DFT results

## SrCr<sub>5</sub>Se<sub>8</sub> in Cm, No. 8
DFT-r2SCAN results
remark: metallic, and in good metals electrons carry most of the heat
K/G: 1.90
longitudinal wave speed c<sub>L</sub>: 4.20 km s⁻¹
S-wave velocity V<sub>S</sub>: 2.34 km s⁻¹
average sound velocity: 2.60 km s⁻¹
Debye temperature θ<sub>D</sub>: 278 K
glass limit of κ<sub>lat</sub>: 0.63 W/mK

## YScTeSe in R3m, No. 160
DFT-r2SCAN results
imaginary part of the interband dielectric function at 0.5 eV: 76
imaginary part of the interband dielectric function at 0.75 eV: 47
imaginary part of the interband dielectric function at 1 eV: 27
imaginary part of the interband dielectric function at 1.25 eV: 19
imaginary part of the interband dielectric function at 1.5 eV: 18
imaginary part of the interband dielectric function at 2 eV: 7.0

## Sr2Pt12Ge7 in P-6
DFT-r2SCAN results
Drude plasma energy ħΩ_p: 2.58 eV
root-mean-square Fermi velocity: 3.59 ×10⁵ m/s
bulk resistivity × electron mean free path: 29.2 ×10⁻¹⁶ Ω m²
minimum plasma frequency: 2.39 eV
largest principal value of ω<sub>p</sub>: 2.92 eV
ρλ product along the best axis: 23.6 ×10⁻¹⁶ Ω m²

## TlAc(SeO<sub>4</sub>)<sub>2</sub> in C2/m, No. 12
r²SCAN with spin–orbit coupling results
SOC-induced valence-band spin splitting: 0.00 meV
valence-band spin-splitting coefficient α: 0.00 eV Å
spin-orbit-induced spin splitting in the conduction band: 0.00 meV
SOC-induced spin-splitting parameter α (conduction band): 0.00 eV Å

## Rb<sub>7</sub>ZrP<sub>4</sub> in Pmn2<sub>1</sub>, No. 31
r²SCAN+rVV10 results
g(E<sub>F</sub>): 0.79 per eV per atom

## HfTa<sub>2</sub>Pd<sub>9</sub> in I4/mmm, No. 139
DFT-r2SCAN results
real dielectric function ε<sub>1</sub>(633 nm): 16
imaginary part of the relative permittivity at 633 nm: 22

## Cr2MoV in Fm-3m
r²SCAN with spin–orbit coupling results
orbital magnetic moment of vanadium with spins along the a axis: -0.022 Bohr magnetons
orbital magnetic moment of molybdenum with spins along the a axis: -0.012 Bohr magnetons
orbital magnetic moment of chromium with spins along the a axis: -0.009 Bohr magnetons

## RuOF2 in P21/c
DFT-r2SCAN results
Weiss temperature θ<sub>W</sub>: -181 K

## Au<sub>8</sub>ZnGe<sub>2</sub> in C2/m, No. 12
DFT-r2SCAN results
principal EFG component V<sub>zz</sub> at the Zn site: -4.91 ×10²¹ V/m²
electric field gradient asymmetry η at the zinc nucleus: 0.68
Zn quadrupolar coupling constant C<sub>Q</sub> (absolute value): 14.5 MHz
Zn NQR frequency ν<sub>NQR</sub> (highest line): 4.04 MHz
principal EFG component V<sub>zz</sub> at the Ge site: 3.93 ×10²¹ V/m²
electric field gradient asymmetry η at the germanium nucleus: 0.48

## MnB<sub>2</sub>O<sub>4</sub> in P2<sub>1</sub>/c, No. 14
r²SCAN+U results
mean Bader charge on manganese atoms: 1.58 e
mean Bader charge on boron atoms: 2.44 e
mean Bader charge on oxygen atoms: -1.61 e

## Cs<sub>2</sub>CuFeBr<sub>6</sub> in I4/mmm, No. 139
DFT-HSE06 results
largest magnitude of the magnetisation integrated over one Fe-centred atomic sphere: 4.00 Bohr magnetons

## Sc<sub>5</sub>VRu<sub>6</sub> in Cmmm, No. 65
DFT-r2SCAN results
V/N: 15.7 Å³ per atom

## V15MoFe4 in P4/mmm
DFT-r2SCAN results
principal EFG component V<sub>zz</sub> at the Mo site: 5.65 ×10²¹ V/m²
electric field gradient asymmetry η at the molybdenum nucleus: 0.00
Mo quadrupolar coupling constant C<sub>Q</sub> (absolute value): 3.01 MHz
Mo NQR frequency ν<sub>NQR</sub> (highest line): 0.902 MHz

## Mg12In3Ga in P4/mmm
DFT-r2SCAN results
imaginary part of the interband dielectric function at 3 eV: 6.6
imaginary part of the interband dielectric function at 5 eV: 1.1

## MoULi2O6 in P1
r²SCAN+U results
total magnetic moment per atom: 0.00 μB per atom

## NiPdF<sub>6</sub> in Fm-3m, No. 225
DFT-HSE06 results
theoretical E<sub>g</sub> (direct): 2.90 eV

## SrAg4In6 in P-6m2
DFT-r2SCAN results
Ag 4d orbital occupancy per atom: 9.8
centroid of the occupied Ag 4d PDOS (E<sub>F</sub> = 0): -5.48 eV
In 5s orbital occupancy per atom: 1.3
centroid of the occupied In 5s PDOS (E<sub>F</sub> = 0): -5.44 eV
In 5p orbital occupancy per atom: 2.2
centroid of the occupied In 5p PDOS (E<sub>F</sub> = 0): -3.30 eV

## Na<sub>2</sub>BaOS in Cmcm, No. 63
DFT-r2SCAN results
V/N: 20.7 Å³ per atom

## CuSbS in Pmn21
DFT-r2SCAN results
volume-normalized absorption cross section of a small nanosphere in water (400–700 nm): 18 μm²/μm³
volume-normalized absorption cross section of a small nanosphere in water (700–1350 nm): 5.5 μm²/μm³

## Nb<sub>2</sub>NiSi<sub>2</sub> in Immm, No. 71
DFT-r2SCAN results
spectral reflectance R(λ) at 450 nm: 49 %
spectral reflectance R(λ) at 550 nm: 48 %
spectral reflectance R(λ) at 633 nm: 50 %
spectral reflectance R(λ) at 650 nm: 51 %

## Ba<sub>3</sub>Ta<sub>2</sub>S<sub>7</sub> in Cmmm, No. 65
r²SCAN+rVV10 results
volume-normalized absorption cross section of a small nanosphere in water (400–700 nm): 7.5 μm²/μm³
volume-normalized absorption cross section of a small nanosphere in water (700–1350 nm): 16 μm²/μm³

## Ca<sub>3</sub>MgO<sub>4</sub> in Pmmm, No. 47
DFT-r2SCAN results
G: 86.4 GPa
Young's modulus: 211 GPa
ν: 0.22
D<sub>calc</sub>: 3.40 g/cm³
bulk modulus under hydrostatic loading: 125 GPa
A<sub>U</sub>: 0.01

## Mg<sub>2</sub>MnRh<sub>3</sub> in Cmmm, No. 65
DFT-r2SCAN results
logarithmic volume derivative of the magnetic moment: 0.61
bulk modulus under hydrostatic loading: 141 GPa

## Fe<sub>2</sub>Sb<sub>3</sub>Te in Pm, No. 6
DFT-r2SCAN results
worst-axis ρ<sub>0λ</sub>: 89.7 ×10⁻¹⁶ Ω m²
degree of spin polarization of the current: -8 %